Computed values

DFT (r2SCAN) gives K3Sc2AlSb3H3 in R3, No. 146 (remark: doubtful) a hole mass (harmonic mean over directions) of 4.499 m_e.
mBJ predicts that Mg2CdZnTe4 in R3m has a hole mass (harmonic mean over directions) of 0.447 m_e.
rVV10 predicts that BiGaO2S in P4mm has a hole mass (harmonic mean over directions) of 0.801 m_e, a shear modulus (Hill average) of 39.20 GPa, a Young's modulus (Hill average) of 103.4 GPa, an elastic constant C11 of 158.4 GPa and an elastic constant C12 of 106.7 GPa.
DFT (PBEsol) predicts that Sr2PbO4 in P21/m (remark: doubtful) has a hole mass (harmonic mean over directions) of 2.922 m_e.
vdW-DF-cx gives Li2ZnBrCl3 in Cm (remark: doubtful) a hole mass (harmonic mean over directions) of 2.048 m_e.
r²SCAN+D4 predicts that BeMg3S4 in P-43m, No. 215 has a hole mass (harmonic mean over directions) of 0.755 m_e and a highest zone-centre vibration of the computed cell of 470.4 cm⁻¹.
BEEF-vdW predicts that ordered Hf0.5Zr0.5GeO4 in I-4, No. 82 (remark: doubtful) has a hole mass (harmonic mean over directions) of 1.578 m_e.
vdW-DF3-opt2 gives Ca2MgTe3 in P-3m1, No. 164 a hole mass (harmonic mean over directions) of 0.342 m_e, a shear modulus (Hill average) of 26.28 GPa, a Young's modulus (Hill average) of 65.42 GPa, an elastic constant C11 of 74.87 GPa and an elastic constant C12 of 24.60 GPa.
rVV10 gives In2GeF4 in I4/mmm a hole mass (harmonic mean over directions) of 2.099 m_e, a shear modulus (Hill average) of 15.90 GPa, a Young's modulus (Hill average) of 40.81 GPa, an elastic constant C11 of 60.31 GPa and an elastic constant C12 of 41.40 GPa.
DFT (r2SCAN) predicts that In4AlSb5 in I-4m2 has a hole mass (harmonic mean over directions) of 0.063 m_e, a shear modulus (Hill average) of 24.30 GPa, a Young's modulus (Hill average) of 61.98 GPa, an elastic constant C11 of 83.49 GPa and an elastic constant C12 of 19.88 GPa.
MS-PBEl predicts that ordered BeZnS0.5Te1.5 in Pmm2, No. 25 has a hole mass (harmonic mean over directions) of 0.311 m_e.
optB86b-vdW predicts that ordered Hf0.25Zr0.75O2 in P2/m, No. 10 has a hole mass (harmonic mean over directions) of 1.985 m_e.
DFT (LDA) predicts that AlGaSSe2 in Cc, No. 9 has a hole mass (harmonic mean over directions) of 0.456 m_e and an energy of mixing from Ga2SSe2 and Al2SSe2 in the I41md structure of 2.429 meV/atom.
DFT (r2SCAN) gives Ag2AuGaF6 in C2/m a hole mass (harmonic mean over directions) of 2.426 m_e.
r²SCAN+SOC predicts that ordered AlP0.4As0.4Sb0.2 in R3m, No. 160 has a hole mass (harmonic mean over directions) of 0.277 m_e.
DFT (LDA) predicts that RbGaBr3 in C2/m, No. 12 has a hole mass (harmonic mean over directions) of 1.865 m_e.
MS-PBEl predicts that RbCdTlCl6 in P312 (remark: doubtful) has a hole mass (harmonic mean over directions) of 4.397 m_e.
r²SCAN+D4 gives SrGa4Se7 in C2/c (remark: doubtful) a hole mass (harmonic mean over directions) of 1.148 m_e.
DFT (PBEsol) gives SrAg2Te2 in P-3m1, No. 164 a hole mass (harmonic mean over directions) of 0.180 m_e.
HSE06+D3(BJ) predicts that Sn3S4Se2 in C2/m, No. 12 (remark: doubtful) has a hole mass (harmonic mean over directions) of 0.447 m_e.
hybrid DFT (HSE06) predicts that Cs3LaSc2S6 in Cm, No. 8 (remark: doubtful) has a hole mass (harmonic mean over directions) of 0.739 m_e.
hybrid DFT (HSE06) predicts that ZnHgS2 in Pmn21 has a hole mass (harmonic mean over directions) of 0.334 m_e and an energy of mixing from ZnS and HgS in the P42/mnm structure of 30.91 meV/atom.
SCAN predicts that ordered AlP0.25As0.5Sb0.25 in R3m, No. 160 has a hole mass (harmonic mean over directions) of 0.275 m_e.
optPBE-vdW gives RaSrSTe in R3m, No. 160 a hole mass (harmonic mean over directions) of 0.499 m_e.
DFT (PBEsol) gives ordered Na0.5Li0.5SnBr3 in R3, No. 146 a hole mass (harmonic mean over directions) of 0.803 m_e, a shear modulus (Hill average) of 5.06 GPa, a Young's modulus (Hill average) of 13.87 GPa, an elastic constant C11 of 23.37 GPa and an elastic constant C12 of 16.42 GPa.
DFT (r2SCAN) predicts that ordered Rb0.5Na0.5CdP in P4mm, No. 99 (remark: doubtful) has a hole mass (harmonic mean over directions) of 0.551 m_e.
rev-vdW-DF2 gives Ba4BiTaO8 in Cmmm, No. 65 (remark: doubtful) a hole mass (harmonic mean over directions) of 0.685 m_e.
rVV10 gives Al4TeSeS2Br4 in P1, No. 1 a hole mass (harmonic mean over directions) of 1.159 m_e, a shear modulus (Hill average) of 8.91 GPa, a Young's modulus (Hill average) of 22.73 GPa, a highest zone-centre vibration of the computed cell of 463.4 cm⁻¹, an energy of mixing from Al2SeSBr2 and Al2TeSBr2 in the P-1 structure of 4.648 meV/atom and a Poisson's ratio (Hill average) of 0.275.
HLE17 gives InAl4BP6 in P3m1, No. 156 a hole mass (harmonic mean over directions) of 0.360 m_e.
vdW-DF2 predicts that ordered Sr0.5Ca0.5SnTe1.5S0.5 in Pm, No. 6 has a hole mass (harmonic mean over directions) of 0.429 m_e and an energy of mixing from SrCaSn2Te4 and SrCaSn2S4 in the P2/m structure of 22.34 meV/atom.
mBJ gives SrSiF in R-3m, No. 166 a hole mass (harmonic mean over directions) of 2.143 m_e.
DFT (r2SCAN) gives LiPbSeI in R3m a hole mass (harmonic mean over directions) of 0.800 m_e.